Calculated properties

Compound & Case & Theory & Remark & Shift in As 3d5/2 core ionisation energy relative to arsenic attached to 3 H in AsH3 gas [eV] & Initial-state contribution to the As 3d5/2 core-level shift relative to As bonded to 3 H in gas-phase AsH3 [eV] & Screening contribution to the As 3d5/2 binding energy shift with respect to As bound to 3 H atoms in gaseous AsH3 [eV] \\
\hline
fluorinated monoclinic HfO2(001), with 7.6 bridging F per nm² & As atom (bonded to 3 H, and to Hf of the surface) of intact adsorbed AsH3, coverage 0.95 per nm² & r2SCAN ΔSCF on r2SCAN+rVV10 geometries & not checked against measurements; one of several forms of this termination; the surface is metastable, as it has a lower form & -0.02 & 1.44 & -1.46 \\